{"compound": "short-circuited Ru(0001)/Pca2_1-Hf0.5Zr0.5O2(111)/Ru(0001) heterostructure", "system": "6 cation planes thick, ordered alloy, hcp Ru strained to fit the film, abrupt single-domain model, polarization counted from cubic fluorite, with Nb in place of the metal of the electrode's first plane at its top interface", "method": "LDA on r2SCAN+rVV10 geometries", "remark": "not checked against measurements; such voltages were far off in lab checks, mostly with the wrong sign", "built-in potential at zero displacement field (top minus bottom electron barrier) [V]": -0.64}